Computed values

1. Rb₂Zn₂OS₂ in C2/m, neutral missing O atom (v_O), 28-atom simulation cell, with respect to the elemental phases: DFT (PBEsol) energy of formation 3.98 eV
2. NbSe₂ in P6₃/mmc, In-for-Nb substitution (In_Nb) (site 2 of 2), 1 out of 12: r²SCAN+D3(BJ) density of electronic states g(E) within roughly 0.4 eV on either side of the Fermi level 0.569 states/eV per atom
3. Si2C3 in Cm, N substituting for C (site 6 of 6), 1 in 30: HSE06 hybrid DFT unit cell dimension a 10.06 Å, b-axis lattice constant 3.013 Å, c 7.294 Å, ⟨d⟩ from the doped site to its 4 NNs 1.824 Å, relative change in volume per atom 0.550 %
4. Zr₂Mo₃WO₁₆ in P1: HSE06 hybrid DFT (remark: doubtful: it includes the strain energy of another functional's geometry) mixing energy relative to ZrMo₂O₈ and ZrW₂O₈ in the C2/c structure 0.220 meV/atom
5. Sn₃SeTe₂ in P3̄m1, Cl-for-Se substitution (Cl_Se), 1 out of 4: DFT-LDA (remark: doubtful) total spin moment per cell 0.000 Bohr magnetons, largest local spin magnetic moment μ_spin 0.000 Bohr magnetons
6. Mg3Y3RhPd2 in P31m, neutral B interstitial, 27-atom cell: r²SCAN+rVV10 density of electronic states g(E) within roughly 0.4 eV on either side of the Fermi level 0.642 states/eV per atom
7. PtPd4 in I4/m: r2SCAN meta-GGA unit cell dimension a 6.189 Å, c 3.906 Å, density 13.78 g/cm^3, average nearest-neighbor distance 2.758 Å, smallest interatomic separation 2.757 Å
8. Ta₂GeO₆ in Cc, Se-for-O substitution (Se_O) (site 4 of 6), 1 out of 24: SevenNet-l3i5 (machine-learned potential) energy of substitution 5.86 eV
9. Na₃ScF₆ in P2₁/c, (001) slab, 16.2 Å slab: DFT (PBEsol) surface energy 0.42 J m-2
10. CuAl2-type Fe₂B: MS2 theoretical electronic band gap 0.00 eV [measured: band gap 0 eV (a metal, no gap)]
11. Ta₄GaP in P4/mcc, Zn-for-Ga substitution (Zn_Ga), 1 out of 4: DFT (PBEsol) energy of substitution 0.57 eV
12. GaAl₄N₅ in I4/m, Pb-for-Ga substitution (Pb_Ga), 1 out of 4: DFT (PBEsol) (remark: doubtful) total spin moment per cell 0.480 Bohr magnetons, largest local spin magnetic moment μ_spin 0.133 Bohr magnetons